{"formula": "orthorhombic W₄TaTi₃", "sg": "Cmm2, orthorhombic", "xc": "PET-OMAD-S (machine-learned potential)", "formation energy [eV/atom]": -0.01}
{"formula": "monoclinic Ag₃CdSc₈", "sg": "C2/m, monoclinic", "xc": "r2SCAN", "formation energy [eV/atom]": -0.15}
{"formula": "monoclinic ordered Sn₀.₅Ge₀.₅Pb₃Se₄", "sg": "Cm, monoclinic", "xc": "r2SCAN+rVV10", "formation energy [eV/atom]": -0.41}
{"formula": "monoclinic In₄Sr₃Ge₂", "sg": "C2/m, monoclinic", "xc": "HSE06", "remark": "doubtful: it includes the strain energy of another functional's geometry", "formation energy [eV/atom]": -0.49}